## Ti5MnIr6 (space group P2/m, #10), vanadium on the titanium site (next to 8 Ir and 4 Ti), 1 in 10
PET-OMat-S (machine-learned potential) results
remark: not the ground state
substitution energy: 0.93 eV

## Y4AsSe3 (space group Pm-3m), Gd substituting for Y (next to 2 As and 4 Se), 1 in 16
DFT (r2SCAN) results
remark: doubtful: it includes the strain energy of another functional's geometry
substitution energy: 0.07 eV

## CaIrB (space group C2/m, #12), hafnium on the calcium site (Hf_Ca), 1 in 12
DFT-PBEsol results
substitution energy: 0.81 eV

## AgAlSe2O8 (space group C2/m, #12), tantalum on the selenium site (Ta_Se), 1 in 8
rMS-RPBEl results
remark: doubtful: it includes the strain energy of another functional's geometry
substitution energy: -6.21 eV

## YPt6B2 (space group P-31m, #162), chlorine on the boron site (Cl_B), 1 in 6
DFT (r2SCAN) results
substitution energy: 0.98 eV

## Ir3Ni5Si8 (space group Cm, #8), palladium on the iridium site (Pd_Ir) (6-fold site), 1 in 6
r2SCAN+SOC results
remark: doubtful: it includes the strain energy of another functional's geometry
substitution energy: 0.67 eV

## Nb (space group Im-3m, #229), antimony on a lattice site (Sb_Nb), 1 in 54
DFT (r2SCAN) results
remark: doubtful
substitution energy: -1.03 eV

## Sc7AlN8 (space group P2/m), C substituting for N (site 3 of 4), 1 in 16
vdW-DF2 results
remark: doubtful: it includes the strain energy of another functional's geometry
substitution energy: 3.59 eV